Simulation summary

## In(CH₃)F₂ + HF → InF₃ + CH₄ (gas-phase protonolysis)
CCSD(T)//ωB97X-D3(BJ) results
remark: the same calculation in ωB97M-V missed its lab check on activation energies; its basis overbinds saddles with such heavy atoms, so the barrier is probably too low
activation enthalpy at 298 K (from separated reactants, singlet path): 61.5 kJ/mol

## the gas-phase insertion TaH3Cp2 + SiCl2 → TaH2(SiHCl2)Cp2
ωB97M-V//ωB97X-D3(BJ) results
remark: this method missed its lab check on activation energies
activation enthalpy at 298 K (from separated reactants, singlet path): -47.4 kJ/mol

## homogeneous gas reaction in which WH₂(O)Cl₂ and SiH₄ swap ligands to yield WH₃(O)Cl and SiH₃Cl
PBE0-D3(BJ)//ωB97X-D3(BJ) (ωB97X-V for some structures) results
remark: not checked against measurements
activation enthalpy at 298 K (from separated reactants, singlet path): 63.1 kJ/mol

## gas-phase silylation reaction VOCl₃ + SiHCl₃ → VO(SiCl₃)Cl₂ + HCl
ωB97M-V//ωB97X-D3(BJ) results
remark: not checked against measurements
activation enthalpy at 298 K (from separated reactants, singlet path): 170.7 kJ/mol

## the gas-phase ligand exchange SnCl2 + SiH2I2 → SnClI + SiH2ClI
ωB97M-V//ωB97X-D3(BJ) results
remark: not checked against measurements
activation enthalpy at 298 K (from separated reactants, singlet path): 35.8 kJ/mol

## Pt(CH₃)₂(CO)₂ + HCOOH → Pt(HCOO)(CH₃)(CO)₂ + CH₄ (gas-phase protonolysis)
ωB97M-V//ωB97X-D3(BJ) results
remark: this method missed its lab check on activation energies
activation enthalpy at 298 K (from separated reactants, singlet path): 107.5 kJ/mol

## gas-phase abstraction by OH from Co(tmeda)Cl₂, giving Co(CH₃N(CH₂)CH₂CH₂N(CH₃)CH₃)Cl₂ and H₂O, tmeda: tetramethylethylenediamine
ωB97M-V//ωB97X-D3(BJ) results
remark: this method missed its lab check on activation energies; spin-contaminated; a far lower saddle may exist
activation enthalpy at 298 K (from separated reactants, triplet path): -30.3 kJ/mol

## formation of RhH₂(SiCl₃)(CO)₃ from RhH(CO)₃ and SiHCl₃ by gas-phase oxidative addition
r2SCAN-D4//ωB97X-D3(BJ) results
remark: the same calculation in ωB97M-V missed its lab check on activation energies
activation enthalpy at 298 K (from separated reactants, singlet path): -22.6 kJ/mol

## formation of MoH(OH)Br₄ from MoBr₄ and H₂O by gas-phase oxidative addition
r2SCAN-D4//ωB97X-D3(BJ) results
remark: the same calculation in ωB97M-V missed its lab check on activation energies; a lower saddle may exist
activation enthalpy at 298 K (from separated reactants, singlet path): 174.4 kJ/mol

## the gas-phase protolysis Ga(C2H5)F2 + HF → GaF3 + C2H6
CCSD(T)//ωB97X-D3(BJ) results
remark: the same calculation in ωB97M-V missed its lab check on activation energies; its basis overbinds saddles with such heavy atoms, so the barrier is probably too low
activation enthalpy at 298 K (from separated reactants, singlet path): 52.9 kJ/mol

## protonolysis reaction PtF₆ + HN(CH₃)₂ → Pt(N(CH₃)₂)F₅ + HF in the gas phase
r2SCAN-D4//ωB97X-D3(BJ) results
remark: the same calculation in ωB97M-V missed its lab check on activation energies; strong spin-orbit coupling is left out
activation enthalpy at 298 K (from separated reactants, triplet path): -80.1 kJ/mol

## homogeneous gas reaction in which InF₃ and SiH(CH₃)₃ swap ligands to yield InHF₂ and SiF(CH₃)₃
r2SCAN-D4//ωB97X-D3(BJ) results
remark: not checked against measurements
activation enthalpy at 298 K (from separated reactants, singlet path): -35.7 kJ/mol

## gas-phase protolysis TaH3Cp2 + HCl → TaH2Cp2Cl + H2
PW6B95-D3(BJ)//ωB97X-D3(BJ) results
remark: the same calculation in ωB97M-V missed its lab check on activation energies
activation enthalpy at 298 K (from separated reactants, singlet path): 57.9 kJ/mol

## NbH₂Cl₃ + H₂ → NbH₃Cl₂ + HCl (gas-phase protonolysis)
PW6B95-D3(BJ)//ωB97X-D3(BJ) results
remark: the same calculation in ωB97M-V missed its lab check on activation energies; the saddle lies below the separated products
activation enthalpy at 298 K (from separated reactants, singlet path): 119.6 kJ/mol

## protolysis of Al(CH₃CH(CH₃)O)(CH₃)₂ by PH₃ in the gas phase, giving Al(CH₃CH(CH₃)O)(CH₃)(PH₂) and CH₄
ωB97M-V//ωB97X-D3(BJ) results
remark: this method missed its lab check on activation energies
activation enthalpy at 298 K (from separated reactants, singlet path): 108.4 kJ/mol

## gas-phase abstraction Rh(MeCp)(chd) + CH3 → Rh(cyclo[C(CH2)CHCHCHCH])(chd) + CH4, chd: 1,3-cyclohexadiene
ωB97M-V//ωB97X-D3(BJ) results
remark: this method missed its lab check on activation energies
activation enthalpy at 298 K (from separated reactants, doublet path): 44.4 kJ/mol

## SiCl₄ + PH₃ → PH₂SiCl₃ + HCl (gas-phase protonolysis)
CCSD(T)//ωB97X-D3(BJ) results
remark: the same calculation in ωB97M-V missed its lab check on activation energies
activation enthalpy at 298 K (from separated reactants, singlet path): 185.4 kJ/mol

## gas-phase reaction MoO2(acac)2 + cyclo[NHSiH2NHSiH2] → MoO(cyclo[NSiH2NHSiH2])(acac)2(OH), second reactant: a molecular model of a silazane ring of two Si; surface modeled: silicon nitride; acac: acetylacetonate
r2SCAN-D4//ωB97X-D3(BJ) results
remark: not checked against measurements; a structure keeps a stray imaginary mode
activation enthalpy at 298 K (from separated reactants, singlet path): 103.2 kJ/mol

## Hf(CH₃O)₂(OH)₂ + H₂O → Hf(CH₃O)(OH)₃ + CH₃OH (gas-phase protonolysis)
CCSD(T)//ωB97X-D3(BJ) results
remark: the same calculation in ωB97M-V missed its lab check on activation energies; the saddle lies below the separated products; its basis overbinds saddles with such heavy atoms, so the barrier is probably too low
activation enthalpy at 298 K (from separated reactants, singlet path): -14.4 kJ/mol

## W(CH₃O)₂Br₃ + CH₃OH → W(CH₃O)₃Br₂ + HBr (gas-phase protonolysis)
PBE0-D3(BJ)//ωB97X-D3(BJ) results
remark: the same calculation in ωB97M-V missed its lab check on activation energies; the saddle lies below the separated products; strong spin-orbit coupling is left out
activation enthalpy at 298 K (from separated reactants, doublet path): -3.0 kJ/mol

## gas-phase protolysis NiH(tmeda)Cl + H2 → NiH2(tmeda) + HCl, tmeda: tetramethylethylenediamine
ωB97M-V//ωB97X-D3(BJ) results
remark: this method missed its lab check on activation energies; the saddle lies below the separated products; a ground state's spin is unsure
activation enthalpy at 298 K (from separated reactants, singlet path): 91.5 kJ/mol

## gas-phase oxidative addition Rh(MeC(NMe)2)(CO) + CH₃CH₂I → Rh(MeC(NMe)2)(C₂H₅)I(CO), Me-amd: N,N'-dimethylacetamidinate
ωB97M-V//ωB97X-D3(BJ) results
remark: this method missed its lab check on activation energies; backside and radical paths weren't searched
activation enthalpy at 298 K (from separated reactants, singlet path): -34.8 kJ/mol

## gas-phase [Cu(iPr-amd)] + NH₂ ⟶ [Cu(CH₃CH(CH₃)NC(CH₃)NC(CH₃)CH₃)] + NH₃, iPr-amd: N,N'-diisopropylacetamidinate
r2SCAN-D4//ωB97X-D3(BJ) results
remark: the same calculation in ωB97M-V missed its lab check on activation energies; the saddle lies below the separated products
activation enthalpy at 298 K (from separated reactants, doublet path): -173.3 kJ/mol

## MoO(OH)Cl₃ + H₂O → MoO(OH)₂Cl₂ + HCl (gas-phase protonolysis)
PW6B95-D3(BJ)//ωB97X-D3(BJ) results
remark: the same calculation in ωB97M-V missed its lab check on activation energies
activation enthalpy at 298 K (from separated reactants, singlet path): 3.2 kJ/mol